Computed values

Pd4CuAl3 [P4/mmm, tetragonal]
functional: r2SCAN
450 nm reflectance: 42 %
550 nm reflectance: 61 %
633 nm reflectance: 72 %
650 nm reflectance: 73 %

Ca6Au5Zn [Immm]
functional: r2SCAN
450 nm reflectance: 40 %
550 nm reflectance: 46 %
633 nm reflectance: 71 %
650 nm reflectance: 74 %